With r2SCAN, we obtain for a Zn atom (bonded to 5 O; to 4 O without the defect; 4.00 Å from the defect) at interstitial H (charge -1; as H on metal; nearest metals Zn at 1.8 Å, In at 2.0 Å, Ga at 2.8 Å, Ga at 3.1 Å and In at 3.2 Å) in amorphous InGaZnO4 (a-InGaZnO4) (remark: not checked against measurements; a learned potential made the glass; usually not the lowest form at this charge; without the cell's charged background, about 0.2 eV higher per unit of positive charge; with the core hole its sign may differ) an initial-state Zn 1s binding-energy shift (relative to its element's mean in the defect-free film) of -0.27 eV and an initial-state Zn 1s binding-energy shift (relative to the same atom without the defect) of 0.25 eV.